DFT results

Compound; System; Functional; Remark; Quadrupole coupling eQVzz/h of ¹⁴N [MHz]; Net spin on the atom (in its Voronoi cell) [electrons]
beta-silicon nitride; missing N atom neighboring Si-site P (v_N–P_Si), charge -3, spin 1/2, on the N site with 3 Si at a mean 1.74 Å, about Cs symmetry, nucleus: N with 2 Si at 1.62 to 1.63 Å, 2.51 Å from the atom with the most spin, mean of 2 alike; r²SCAN on HSE06 geometries; its atoms moved far from the named sites; 0.94; 0.044